Simulation summary

With r2SCANh, we obtain for Li5Zr5Os4AlSn5 in #82 a formation energy of -0.48 eV atom⁻¹.